With DFT-PBEsol, we obtain for VNbO4 [P-42_1m] (ferromagnetic (100) planes stacked antiferromagnetically) a net magnetic moment μ of 0.00 μB/atom.
Calculations on potassium iodide (KI) [P6_3/mmc] (under an applied pressure of 1 GPa) with PET-MAD-S 1.6 (machine-learned potential) yield a Voigt–Reuss–Hill shear modulus of 7.10 GPa, a VRH Young's modulus of 18.66 GPa, an elastic modulus C11 of 21.42 GPa, an elastic modulus C12 of 13.72 GPa, an elastic modulus C13 of 13.00 GPa and an elastic modulus C33 of 29.14 GPa. As measured, KI (Fm-3m) at ambient pressure has a shear modulus of 6.21 GPa and a Young's modulus of 14 GPa.
With PBEsol+D3(BJ), we obtain for In2GaAlO6 [P-6m2] (+1.6% uniaxial strain along [0001], other dimensions held) a me* of 0.20 m0.
Calculations on Co2Ir [I4/mmm] with DFT-PBE (remark: not the ground state; without LO-TO splitting) yield an ω_max(Γ) of 265 cm⁻¹.